Computed values

When TiTaC2 in P4/mmm is calculated with MACE-MPA-0 (machine-learned potential), the Voigt–Reuss–Hill shear modulus is 224.8 GPa, the Young's modulus (Voigt–Reuss–Hill average) is 547.1 GPa, the c11 is 606.5 GPa, the c12 is 218.6 GPa, the c13 is 138.8 GPa and the c33 is 693.2 GPa.